{"compound": "Te", "space_group": "Pm-3m", "system": "-3% uniaxial strain along [110], other dimensions held", "method": "PBEsol", "density of states within about 0.2 eV of the Fermi level [states/eV per atom]": 0.546, "mean Fermi velocity [10⁵ m/s]": 15.71, "uniaxial stress, positive in tension [GPa]": -2.258}